DFT results

With HSE06 hybrid DFT, we obtain for Cr3W6Ta2 (space group C2/m) a cell volume per atom of 15.1 Å3/atom.

With GGA-PBEsol, we obtain for PbBi2HfO6 (space group R3) a formation energy per atom of -1.90 eV/atom.